Computed values

Calculations on ZnCdTe2 (Pmc21) with LDA (remark: doubtful: it includes the strain energy of another functional's geometry) yield an energy of mixing from CdTe and ZnTe in the P63mc structure of 6.746 meV/atom. With r2SCAN, we obtain for Si2CGe(100) surface (Pmn21) (slab thickness = 10.1 Å) a calculated smallest direct gap of 0.834 eV. Calculations on K2AlInTe4 (I-42m) with PBEsol+D3(BJ) yield a bulk modulus of 26 GPa. Calculations on PtRu2GaAl2(100) surface (Cmmm) (slab thickness = 6.4 Å) with PBE yield a work function of 4.77 eV. With PBE, we obtain for a neutral Rb-on-K antisite in RbKBrI (P4/mmm) (32-atom cell) a mean outward shift of the defect site's first shell of neighbours of 0.064 Å and a largest shift of a host atom of 0.066 Å. With PBE, we obtain for TiFeB2(100) surface (Pmn21) (slab thickness = 9.1 Å) (remark: not the ground state) a work function of 4.14 eV. Calculations on the (100) surface of HfO2 (Pca21) (5.3 Å film) with HSE06@PBE yield an ionization potential of 8.51 eV. Calculations on GaAlNAs(11-20) surface (P3m1) (slab thickness = 5.3 Å) with LDA yield an electron affinity of 4.38 eV.